Computed values

With r²SCAN, we obtain for the (21-30) Sc2Tc3Ru surface (space group P6_3/mmc) a surface formation energy of 2.39 J m-2.

Calculations on the (131) Ag3In8Ga surface (space group C2) with PBEsol yield a surface formation energy of 0.65 J m-2.

With r²SCAN, we obtain for the (313) VSi2 surface (space group F222) a surface formation energy of 2.06 J m-2.

Calculations on the (116) AgInSnSe4 surface (space group I-4) with r2SCAN+rVV10 (remark: may be polar) yield a surface formation energy of 0.53 J m-2.

With r2SCAN+rVV10, we obtain for the (101) face of Nd2O2(SO4) (space group C2/c) a surface formation energy of 0.97 J m-2.

With r2SCAN+rVV10, we obtain for the (0001) Be2(NH3)B2N2F4 surface (space group P3) a surface formation energy of 0.06 J m-2.

Calculations on the (101) Sn4As3Se surface (space group I4/mmm) with r²SCAN yield a surface formation energy of 0.39 J m-2.

Calculations on the (151) TaAlSi surface (space group Cmcm) with r²SCAN yield a surface formation energy of 1.78 J m-2.